crystal & space group & case & functional & result \\
\hline
Be3SiSb2Te2 & P-4m2, tetragonal & temperature: 300 & r2SCAN+rVV10 & lattice thermal conductivity along c at 300 K by the Boltzmann equation in r2SCAN 45.17 W/(m K); rise in the lattice thermal conductivity in r2SCAN with dispersion forces at 300 K with one isotope of each element 35.8 % \\
AlSnSbO6 & P312 & temperature: 300 & r2SCAN meta-GGA & lattice thermal conductivity along c at 300 K by the Boltzmann equation in r2SCAN 29.40 W/(m K) \\